First-principles data

Y-doped layered hexagonal Al₀.₆₇Sc₀.₃₃N (12.5% of cation sites, layers held flat), stress-free, one quasi-random Al26Sc16Y6N48 cell by PBEsol (remark: the same calculation in HSE06 missed its lab check) => calculated band gap (counting any defect levels) 1.09 eV